compound; symmetry; system; functional; result
V2Ir3Si; P4/mmm, tetragonal; -; LAK; density of states within about 0.2 eV of the Fermi level 0.582 states/eV per atom
SrNi2As2; P-3m1; -; r²SCAN+SOC; density of states within about 0.2 eV of the Fermi level 0.584 states/eV per atom
LaRu2SiAs; I4mm, tetragonal; at p = 6 GPa; DFT-r2SCAN; density of states within about 0.2 eV of the Fermi level 0.409 states/eV per atom
Sc3Cu2Al; P4/mmm, tetragonal; same cell size and shape as Ti3Cu2Al; rSCAN; density of states within about 0.2 eV of the Fermi level 0.832 states/eV per atom
SrCaAlGa; F-43m, cubic; -; AM05; "density of states within about 0.2 eV of the Fermi level 0.548 states/eV per atom; mean Fermi velocity 5.307 10⁵ m/s"
HgSnGaF6; P3, trigonal; -; DFT (LDA); density of states within about 0.2 eV of the Fermi level 0.356 states/eV per atom
Ta4Mo5; P-3m1, trigonal; -; HISS; density of states within about 0.2 eV of the Fermi level 0.528 states/eV per atom
BaSrPtGa; R3m, rhombohedral; at p = 2 GPa; MS1; "density of states within about 0.2 eV of the Fermi level 0.938 states/eV per atom; mean Fermi velocity 3.112 10⁵ m/s"
TbY2AuZn2; P-3m1; -; DFT-r2SCAN; "density of states within about 0.2 eV of the Fermi level 1.246 states/eV per atom; spin polarisation near the Fermi level -45.91 %; largest spin moment on one atom 5.819 μB"
NbTa2Mo5; I4/mmm; -; DFT (LDA); density of states within about 0.2 eV of the Fermi level 0.508 states/eV per atom
PtPd3; Cmmm, orthorhombic; -; HISS; "density of states within about 0.2 eV of the Fermi level 1.187 states/eV per atom; mean Fermi velocity 3.582 10⁵ m/s"
Fe2Co3Pt; P4mm; -; r²SCAN+rVV10; "density of states within about 0.2 eV of the Fermi level 0.639 states/eV per atom; spin polarisation near the Fermi level -62.09 %; largest spin moment on one atom 3.123 μB"
Zr2Ir; I4/mcm, tetragonal; +3% shear, axes [100] and [001]; DFT-HSE06; "density of states within about 0.2 eV of the Fermi level 0.701 states/eV per atom; energy relative to the unstrained cell 2.787 meV/atom; shear stress 1.472 GPa"
ZrNbSe2Te2; P2/m, monoclinic; -; DFT (LDA); density of states within about 0.2 eV of the Fermi level 0.513 states/eV per atom
Ti2GaN; R-3m, rhombohedral; -; HISS; "density of states within about 0.2 eV of the Fermi level 0.275 states/eV per atom; mean Fermi velocity 4.747 10⁵ m/s"
Co5Al3; Im-3m, cubic; -; DFT (LDA); "density of states within about 0.2 eV of the Fermi level 1.222 states/eV per atom; spin polarisation near the Fermi level -55.37 %; largest spin moment on one atom 1.057 μB"